1. CH$_3$-terminated amorphous SiO$_2$ (4.1 Si-CH$_3$ nm⁻²), C atom (in C6H10; bonded to 2 H and 2 C; one of 2 alike) of reacted 3-hexyne (turned into C7H13 (with CH3 from the slab, on Si)), surface concentration Γ = 0.69 nm⁻²: r²SCAN ΔSCF on r²SCAN+rVV10 geometries (remark: its lab check passed, but had no case like this; one small patch, and a learned potential made the glass; other products may be lower) C 1s core-electron binding energy (CEBE) from the adsorbate-free substrate's vacuum level on a scale anchored to one measured line 289.42 eV
2. 0.25 ML O(hcp)/Ru(0001)-(2×2), C atom (in C7H9; bonded to 3 C, and to Ru of the surface) of the adsorbed product of the step Ru(EtCp)2 → Ru(EtCp)* + EtCp*, surface concentration Γ = 0.99 nm⁻²: r²SCAN ΔSCF on r²SCAN+rVV10 geometries (remark: its lab check passed, but had no case like this; the product may have lower forms) binding energy E$_b$ of the carbon 1s level with respect to the Fermi energy after calibration to one experimental line 284.30 eV